Simulation summary

At the PET-MAD-S 1.6 (machine-learned potential) level, Bi3Te2Se2 in C2/m shows an arithmetic mean of the Voigt and Reuss shear moduli of 11.97 GPa, an E_VRH of 31.16 GPa and a Poisson's ratio from the Hill-averaged bulk and shear moduli of 0.301.

At the PET-OMat-S (machine-learned potential) level, Mn8CoNi3Al4 in P-43m shows an arithmetic mean of the Voigt and Reuss shear moduli of 77.31 GPa, an E_VRH of 191.3 GPa, a highest phonon frequency at q = 0 for the cell used in the calculation of 359.5 cm-1, a Poisson's ratio from the Hill-averaged bulk and shear moduli of 0.237, a vL (polycrystal) of 5.750 km/s and a vt (polycrystal) of 3.376 km/s.